DFT results

r2SCAN+rVV10 gives NbCrInO₇ [Pca2₁, orthorhombic] a computed energy gap of 1.93 eV.
DD-r2SCANH gives calcium ferrite-type CaAl₂O₄ [Pnma, orthorhombic] a computed energy gap of 8.44 eV.
r²SCAN gives Pd₉B [P-31m, trigonal] a computed energy gap of 0.00 eV.
GW (G0W0 from r2SCAN) predicts that Cd₅S₅H₂BrCl [Pmn2₁, orthorhombic] (start: r²SCAN) has a computed energy gap of 3.03 eV.
r²SCAN gives Lu₂OCl₄ [Pnna, orthorhombic] a computed energy gap of 5.14 eV.
HSE predicts that VMg₂S₃ [P-3m1, trigonal] has a computed energy gap of 2.74 eV.
r2SCAN+U gives Cu₃₁NdCa₁₆O₆₄ [P-1, triclinic] (remark: 4f levels left out) a computed energy gap of 0.71 eV.
r2SCAN+rVV10 gives HfNb2Te9 [P21/m] a computed energy gap of 0.00 eV.
HSE gives Sr3Ce4O9 [C2/m] a computed energy gap of 1.98 eV.
r²SCAN predicts that ZrSiSe [P4/nmm] has a computed energy gap of 0.00 eV.
r²SCAN gives Ca3HfSnO7 [Cc] a computed energy gap of 4.07 eV.
HSE predicts that LiMg₂O₂H₂F₃ [P3m1, trigonal] has a computed energy gap of 5.92 eV.
r²SCAN predicts that Zr₂Cu₃NaO₆ [P6₃/mcm, hexagonal] has a computed energy gap of 2.50 eV.
HSE gives WSc₂O₆ [P2₁/c, monoclinic] a computed energy gap of 4.38 eV.
HSE gives MgZnGaS3Cl [P21/c] a computed energy gap of 3.92 eV.
HSE predicts that Hf₆O₁₁S [P2₁/c, monoclinic] has a computed energy gap of 3.28 eV.